{"formula": "orthorhombic AgAuCrO₄", "sg": "Pnma", "xc": "PBE+U", "total magnetic moment per atom [μB/atom]": 0.00}
{"formula": "monoclinic VSnS₄", "sg": "P2/m", "case": "+0.8% uniaxial strain along [001]", "xc": "LDA", "total magnetic moment per atom [μB/atom]": 0.10}
{"formula": "orthorhombic BiCrS₂Br₂", "sg": "Pmm2", "xc": "rev-vdW-DF2", "total magnetic moment per atom [μB/atom]": 0.50}
{"formula": "monoclinic CaMnTe₂", "sg": "C2/m", "case": "-2.25% uniaxial strain along [010], other dimensions held", "xc": "revPBE", "total magnetic moment per atom [μB/atom]": 0.00}